amorphous Al2O3 with 7.2 OH per nm², surface O atom (bonded to H and 2 Al, and to Hf of the adsorbate; donating an H bond to O; 1.4 Å below the adsorbate-free surface's top heavy atom) beside intact adsorbed Hf(OEt)4, coverage 0.45 per nm² by PBEsol ΔSCF on r²SCAN+rVV10 geometries (remark: its lab check passed, but had no case like this; one small patch, and a learned potential made the glass; the surface is metastable, as it has a lower form; a bond of the surface opens) => core-level O 1s binding energy (from the vacuum level of the adsorbate-free surface, calibrated to one measured line) 537.03 eV, core-level O 1s binding-energy shift (relative to the substrate's own line) 0.98 eV
a single Fe adatom on bare RuAl(110) by rev-vdW-DF2 => distance to the nearest Ru atom (at the easiest hop's saddle) 2.27 Å, height above the clean surface's outermost atom (at the easiest hop's saddle) 1.82 Å, Bader charge (at the easiest hop's saddle) -0.09 e, magnitude of its Hirshfeld spin moment (at the easiest hop's saddle) 3.08 μB
AlF3, recoiling Al atom, α-AlF3 structure, bonded to 6 F, 176-atom cell at 0 K, kicked along [-0.73 1 -0.27 0.68], 43° from pointing at a bonded neighbour, on a line that passes 0.8 Å from the F atom 3.6 Å ahead by r²SCAN molecular dynamics (remark: not checked against measurements; from the kinematics of one head-on collision with a free atom) => minimum Xe ion energy to give the threshold recoil (for any lasting damage) 50.2 eV, minimum electron energy to give the threshold recoil (for any lasting damage) 275 keV
thermal ALD of CuAl2 on Al-terminated θ-CuAl2(001) from Cu(hfac)(cod), then Al(CH3)3, then H2, doses: 10 Pa for 2 s then 100 Pa for 10 s then 100 Pa for 10 s, with 5 s purges, cod: 1,5-cyclooctadiene, hfac: hexafluoroacetylacetonate by a mean-field microkinetic model on RPBE//rev-vdW-DF2 (worse than guessing on published processes) (remark: this model missed its lab check; the precursor already loosens a ligand as it lands; the model has no sink for the precursor's carbon, so any that stays limits growth; saturation is unsure, as dense layers rebuild the surface; the cycles deposit an excess of the co-reactant's metal, with solid C favoured; the co-reactant alone keeps depositing its own metal) => net Al growth per cycle (400 °C) 2.1 atoms/nm², net Cu growth per cycle (400 °C) 0.0080 atoms/nm²
Si(OH)3-GeH3 + ClO⁻ reaction in aqueous solution (Si–Ge bond oxidation, SiGe cluster model), extra explicit H2O: 3, etchant: 1 mol/L, mechanism: one-step oxidation by LC-ωPBE-D3(BJ)/SMD//B3LYP-D4 (remark: this method missed its lab check; the change with temperature is unreliable; only the oxidant's O transfer was searched, and its Cl transfer may be much faster; ωB97M-V's barriers for Ge and SiGe are far above those from measured etch rates) => log10 of the Eyring rate per bond in s⁻¹ (80 °C, 1 mol/L of etchant) 4.5
(110) slab of non-polar orthorhombic Hf0.5Zr0.5O2 (space group 60, Pbcn), Δμ_H2O = -1.0 eV relative to a free H2O molecule at 0 K, lowest-energy termination found by r²SCAN+rVV10 (remark: this method missed its lab check) => surface energy 0.90 J/m²
2-atom Mn cluster on TiN(111) capped by 1 ML F occupying the N sites of the following layer, most stable 3D or vertical isomer by r²SCAN+rVV10 (remark: its magnetic state differs between methods; an idealized termination) => shortest Mn-Mn distance within the cluster 2.85 Å, shortest distance to a surface F atom 2.28 Å, net Bader charge on the cluster 0.81 e, net Hirshfeld spin moment on the cluster 10.6 μB, adhesion energy against the free cluster frozen in this shape (positive if bound) 0.73 eV
adsorbed H2 on NiAl(110) (mixed Al/Ni termination, H precoverage 14.9 nm⁻²), in-plane cell area 0.94 nm² by rev-vdW-DF2 (remark: this method missed its lab check on clean surfaces) => adsorption energy (negative if bound) -0.10 eV, change in adsorption energy from the clean surface (positive if weaker) -0.06 eV
amorphous mixed oxide of indium, gallium and zinc in the atomic proportions 5:1:6, Zn atom (bonded to 4 O; 3.82 Å from the defect) at an O vacancy holding one H (charge +1; as H on metal; the missing O was bonded to 2 In and 2 Zn; nearest metals Zn at 2.0 Å, In at 2.1 Å, In at 2.1 Å, Ga at 3.7 Å and Ga at 3.7 Å) by DFT (r2SCAN) (remark: not checked against measurements; a learned potential made the glass; includes a lasting rearrangement of the glass; without the cell's charged background, about 0.2 eV higher per unit of positive charge; with the core hole its sign may differ) => initial-state Zn 1s binding-energy shift (relative to its element's mean in the defect-free film) 0.14 eV, initial-state Zn 1s binding-energy shift (relative to the same atom without the defect) 0.01 eV
interstitial carbon near the 4H-SiC(1-100)/SiO2 interface, at a depth of 1.0 Å in amorphous SiO2 from interface 2, first shell of 1 C + 3 Si for defect charge +2 and 1 C + 2 Si for -2 by hybrid DFT (HSE06) (remark: one site in one model; one charge is only metastable; includes a wider rearrangement of the stack; the defect moves or rebonds away from this site; not converged with the cell's size; its depth differs with its charge; this method missed its lab check) => transition level above valence band of 4H-SiC (0/-2) 3.86 eV, transition level below conduction band of 4H-SiC (0/-2) -0.73 eV, transition level above valence band of amorphous SiO2 (0/-2) 6.34 eV, transition level below conduction band of amorphous SiO2 (0/-2) 1.14 eV
Si2H6 adsorbed on the F-precovered Si-terminated C54-TiSi2(111) surface (15.4 F/nm²), in-plane cell area 1.36 nm² by RPBE//rev-vdW-DF2 (remark: the same calculation in rev-vdW-DF2 missed its lab check on clean surfaces; the surface itself rearranges; the layer rearranges into a lower form than its reference; it may split as it lands; the layer has a lower arrangement that the search missed; may include a further rebuilding of the surface) => adsorption energy (negative if bound) 0.18 eV
diamond-cubic germanium [#227], substitutional Li dopant by DD-RSH-CAM (remark: an unsure finite-size correction; spin-orbit coupling matters here, and is left out; may be too deep; a charge may not be stable; this method missed its lab check) => transition level above valence band (-1/-2) 0.40 eV, transition level below conduction band (-1/-2) 0.31 eV, transition level above valence band (-2/-3) 0.60 eV, transition level below conduction band (-2/-3) 0.11 eV
interstitial H in amorphous In-Sn-O with an In/Sn atomic ratio of 9/1, averaged over sites, Fermi level at EC, chemical potential from ½H2 by HISS (remark: a learned potential made the glass; not checked against measurements; some of its traps are shallow in r2SCAN, and may ionise in a larger cell) => formation energy (charge -1) 1.01 eV
cobalt (Co) [#194], [1-100] shear on (0001) at fixed hydrostatic p = 4 GPa, other σij relaxed, σ and ε taken with respect to the unsheared state at p by DFT-PBEsol => distance between the Co-Co neighbours that the load stretches most (at 10.5% shear strain) 2.643 Å, distance between the Co-Co neighbours that the load stretches most (at 14% shear strain) 2.784 Å
bare Si(111) reconstructed 2×2 with adatoms and rest atoms, Al atom (in CH3AlCl; bonded to C and Cl, and to 2 Si of the surface) of reacted AlMe2Cl (split into CH3AlCl (on Si) and CH3 (on Si)), θ = 0.65 nm⁻² by HSE06 ΔSCF on r²SCAN+rVV10 geometries (remark: its lab check passed, but had no case like this; the real surface's full reconstruction is left out; its calibration, in a metal, may not carry over; other products may be lower) => core-level Al 2p3/2 binding energy (from the vacuum level of the adsorbate-free surface, calibrated to one measured line) 78.17 eV
ZnTe (space group F-43m) doped with 5.6×10²⁰ cm⁻³ Na occupying 3.12% of the Zn sublattice, periodically arranged neutral impurities, cell dimensions from r2SCAN+rVV10 for the undoped crystal, no spin-orbit interaction by DFT (r2SCAN) (remark: the same calculation in HSE06 missed its lab check) => rise of the absorption edge 0.265 eV, optical effective mass of the holes 0.572 m_e, unscreened plasma energy 1.16 eV